Computed values

Compound	Symmetry	System	Method	Remark	Result
GaCuSiTe4	I-4	at the lattice parameters of CuInSiTe4	hybrid DFT (HSE06)	-	calculated band gap 1.81 eV
NiMg2Sr	Cmcm	-	LAK	doubtful: the k-mesh, or the interpolation on it, may be too coarse	density of states within about 0.2 eV of the Fermi level 0.694 states/eV per atom